Calculated properties

Within DFT (r2SCAN), tetragonal PtPd3La2Ge4 (space group P-4m2) is found to have an interband ε2 (3 eV) of 6.9 and an interband ε2 (5 eV) of 7.9.
ZnZrF6 (space group R-3) was studied in DFT (r2SCAN), where its energy above hull equals 15 meV/atom, its cohesive energy equals 5.04 eV/atom and its density equals 3.83 g/cm³.
trigonal Hf2MgSc2 (space group P-3m1) was studied in DFT (r2SCAN), where its interband ε2 (3 eV) equals 11 and its interband ε2 (5 eV) equals 5.8.
Within r2SCAN+rVV10, tetragonal La4PSe3 (space group I4/mmm) is found to have a wavelength (dip in reflectance) of 630 nm and a reflectance (dip in reflectance) of 9 %.
hexagonal GaNi3Sc2 (space group P63/mmc) was studied in DFT (r2SCAN), where its quadrupole coupling size (Ni) equals 8.27 MHz, its highest NQR line (Ni) equals 4.29 MHz, its field gradient Vzz (Ga) equals -2.78 ×10²¹ V/m², its field gradient's asymmetry (Ga) equals 0.00, its quadrupole coupling size (Ga) equals 11.5 MHz and its highest NQR line (Ga) equals 5.75 MHz.
Mg5In (space group Cm) was studied in DFT (r2SCAN), where its unscreened plasma energy of free electrons equals 6.78 eV, its least unscreened plasma energy over polarisations equals 6.33 eV, its lowest plasmon equals 11.14 eV, its plasmonic quality −ε1/ε2 at 633 nm equals 2.7, its sunlight absorbed by an opaque piece equals 11 % and its daylight through a 10 nm film equals 20 %.
Within r2SCAN+rVV10, orthorhombic LiNaK2I4 (space group Imma) is found to have a formation energy of -1.53 eV/atom.
Within DFT (r2SCAN), orthorhombic Au3Pt2Sr8 (space group Cmmm) is found to have a plasma frequency of 2.20 eV, a rms Fermi velocity of 3.14 ×10⁵ m/s, a resistivity times mean free path of 36.7 ×10⁻¹⁶ Ω m², a lowest plasma frequency of 2.00 eV, a highest plasma frequency of 2.34 eV and a resistivity times mean free path along best axis of 33.3 ×10⁻¹⁶ Ω m².
tetragonal Rh4ZrMg2Ge (space group P4/mmm) was studied in DFT (r2SCAN), where its plasma frequency equals 3.43 eV, its rms Fermi velocity equals 5.35 ×10⁵ m/s, its resistivity times mean free path equals 25.0 ×10⁻¹⁶ Ω m², its lowest plasma frequency equals 3.32 eV, its highest plasma frequency equals 3.64 eV and its resistivity times mean free path along best axis equals 19.8 ×10⁻¹⁶ Ω m².
Within DFT (r2SCAN), orthorhombic Rh4TaTi3 (space group Pmma) is found to have a field gradient Vzz (Ta) of -2.39 ×10²¹ V/m², a field gradient's asymmetry (Ta) of 0.59, a quadrupole coupling size (Ta) of 183 MHz and a highest NQR line (Ta) of 37.8 MHz.
Within DFT (r2SCAN), MgHgZnF6 (space group P-31c) is found to have an electron density of states mass of 0.52 m_e, an effective density of conduction states at 300 K of 9.4e+18 per cm³, a distance to the next conduction band of 1.21 eV, a hole mass of 3.1 m_e, a hole density of states mass of 7.0 m_e and an effective density of valence states at 300 K of 4.6e+20 per cm³.
Within DFT (r2SCAN), rhombohedral Ti3Sb2P6O24 (space group R3) is found to have an electron density of states mass of 22 m_e, an effective density of conduction states at 300 K of 2.6e+21 per cm³, a distance to the next conduction band of 0.00 eV, a hole mass of 9.9 m_e, a hole density of states mass of 13 m_e and an effective density of valence states at 300 K of 1.2e+21 per cm³.